Simulation summary

According to r²SCAN+SOC, the (100) surface of Pd3In (Pmmn) (4.6 Å film) has a WF of 4.77 eV.